Computed values

4H-SiC (P63mc), F on C's site next to Ti on Si's site, 4H polytype, charge 0, spin 1/2, on the hexagonal site of Si and the quasi-cubic site of C, about Cs symmetry, nucleus: Si with 3 C at 1.86 to 1.93 Å, 2.88 Å from the atom with the most spin, mean of 2 alike by DD-PBE0 on HSE06 geometries -> Voronoi spin population of the atom 0.096 electrons
m-hafnium(IV) oxide, tungsten–lutetium defect pair (W(Hf)–Lu(Hf)), charge -1, spin 1, about C1 symmetry, nucleus: Hf with 7 O at 2.04 to 2.24 Å, 3.4 Å from the atom with the most spin by PBEsol on HSE06 geometries -> Voronoi spin population of the atom 0.008 electrons
monoclinic zirconium(IV) oxide, magnesium–chlorine defect pair (Mg(Zr)–Cl(O)), charge -2, spin 1/2, on the O site with 3 Zr at a mean 2.09 Å, about C1 symmetry, nucleus: Zr with 7 O at 2.07 to 2.27 Å, 3.18 Å from the atom with the most spin by PBEsol on HSE06 geometries -> Voronoi spin population of the atom 0.156 electrons
Si (elemental silicon), chromium–gold defect pair (Crᵢ–Au(Si)), charge -1, spin 2, about Cs symmetry, nucleus: Si with 4 Si at 2.31 to 2.36 Å, 4.8 Å from the atom with the most spin, mean of 2 alike by DD-PBE0 on HSE06 geometries (remark: sensitive to the k-mesh) -> Voronoi spin population of the atom 0.019 electrons